MS-PBEl run on La3TiSb5 (P63/mcm), -3% uniaxial strain along [11-20], other dimensions held (remark: doubtful) finished: average DOS within approximately ±0.4 eV of the Fermi level = 0.400 states/eV per atom
DFT (r2SCAN) run on LaRuN2 (P3121) finished: calculated bandgap = 0.00 eV